DFT results

Q: What does r2SCAN give for Ga2AlSn (space group R-3m)?
A: The nearest neighbours (Ga–Al) is 2.73 Å and the nearest neighbours (Ga–Sn) is 2.79 Å.

Task: estimate the r2SCAN result for Cu3Mg (space group Pm-3m).
Answer: nearest neighbours (Mg–Cu) 2.63 Å

Q: What does r2SCAN give for LaHfPd2 (space group P4/mmm)?
A: The nearest neighbours (Hf–Pd) is 2.79 Å and the nearest neighbours (La–Pd) is 3.30 Å.

Task: estimate the r2SCAN result for GaSrGe (space group P63/mmc).
Answer: nearest neighbours (Ga–Ge) 2.53 Å, nearest neighbours (Sr–Ga) 3.18 Å and nearest neighbours (Sr–Ge) 3.26 Å